Simulation summary

crystal  case  method  remark  work function [eV]
C  2D slab, +4% in-plane uniaxial strain perpendicular to the shortest lattice vector, other dimensions fixed  HSE03  doubtful  4.4
MoS2  2D slab  PBE  -  5.7
YCI  2D slab  r²SCAN  -  4.3
ordered CdSe0.5Te0.5  2D slab  PBEsol  -  4.7
WReS4  sheet, +1% biaxial strain in its plane  MS2  -  4.4
MoReSe4  sheet, on the lattice of MoReS4  PBEsol  -  4.2
MoSeTe  2D slab, in the unit cell of HfSeTe  HSE06  doubtful  5.1
ZrSnTe4  sheet  PBEsol  -  5.2
GeSe2  2D slab, biaxial in-plane strain ε = +1.6%  PBEsol  -  5.7
NbWS4  2D slab  PBE  -  5.9
MoZrTaS6  sheet  WC  doubtful  5.5
BiNbSe4  sheet  HSEsol  -  5.7
GeSb2S4  2D slab, in the unit cell of GeSb2Se4  rev-vdW-DF2  doubtful  5.4
VSe2  2D slab  r²SCAN  doubtful  5.3
TaNb2O6  2D slab  PBE  -  5.3
HfVSe4  2D slab, biaxial in-plane strain ε = +1%  PBEsol  -  5.4